Computed values

- Ta3MoN2 [P3m1]: r²SCAN+SOC enthalpy of formation -0.70 eV/atom